Computed values

- 5-atom Ni cluster adsorbed on Si(111) whose top Si atoms each carry one CH3, lowest-energy isomer identified, without surface reaction: r²SCAN+rVV10 (remark: this method missed its lab check; may include a change of the surface itself; an atom lies within the surface; a larger cell may hold a lower, longer shape; the flat form isn't level) formation energy per atom with respect to bulk metal 0.80 eV, average binding energy per atom of the supported cluster, free-atom reference (positive = bound) 4.05 eV, dissociation energy into adsorbed 3-atom and 2-atom clusters 1.09 eV